r2SCAN+rVV10 gives C10H8Br2N2Pb (C2/c) a ⟨V$_{Bader}$⟩(N) of 14.0 Å³, a ⟨V$_{Bader}$⟩(H) of 6.6 Å³, a ⟨V$_{Bader}$⟩(Pb) of 26.0 Å³, a ⟨V$_{Bader}$⟩(C) of 10.5 Å³ and a ⟨V$_{Bader}$⟩(Br) of 42.5 Å³.
r2SCAN+rVV10 predicts that C5H4AgN5O4 (P21/c) has a ⟨V$_{Bader}$⟩(Ag) of 20.3 Å³, a ⟨V$_{Bader}$⟩(C) of 8.0 Å³, a ⟨V$_{Bader}$⟩(O) of 15.5 Å³, a ⟨V$_{Bader}$⟩(N) of 11.5 Å³ and a ⟨V$_{Bader}$⟩(H) of 4.2 Å³.
r2SCAN+U predicts that Ag3CrF7 (Cm) has a ⟨V$_{Bader}$⟩(Ag) of 17.5 Å³, a ⟨V$_{Bader}$⟩(Cr) of 7.4 Å³ and a ⟨V$_{Bader}$⟩(F) of 12.7 Å³.
r²SCAN gives tetragonal Mg$_4$ZnGa$_3$ (P4/mmm) a ⟨V$_{Bader}$⟩(Mg) of 6.5 Å³, a ⟨V$_{Bader}$⟩(Zn) of 27.5 Å³ and a ⟨V$_{Bader}$⟩(Ga) of 30.9 Å³.
r²SCAN predicts that rhombohedral SrMo$_6$S$_8$ (R$\bar{3}$) has a ⟨V$_{Bader}$⟩(Sr) of 19.0 Å³, a ⟨V$_{Bader}$⟩(Mo) of 13.3 Å³ and a ⟨V$_{Bader}$⟩(S) of 24.0 Å³.
r²SCAN gives tetragonal FeRu$_4$Ir$_4$ (I4/mmm) a ⟨V$_{Bader}$⟩(Fe) of 9.7 Å³, a ⟨V$_{Bader}$⟩(Ru) of 13.0 Å³ and a ⟨V$_{Bader}$⟩(Ir) of 15.4 Å³.
r²SCAN gives tetragonal YCoRuP$_2$ (I$\bar{4}$m2) a ⟨V$_{Bader}$⟩(Y) of 13.8 Å³, a ⟨V$_{Bader}$⟩(Co) of 11.5 Å³, a ⟨V$_{Bader}$⟩(Ru) of 15.8 Å³ and a ⟨V$_{Bader}$⟩(P) of 15.8 Å³.
r²SCAN predicts that monoclinic Ti$_7$Bi$_4$ (C2/m) has a ⟨V$_{Bader}$⟩(Ti) of 14.3 Å³ and a ⟨V$_{Bader}$⟩(Bi) of 33.8 Å³.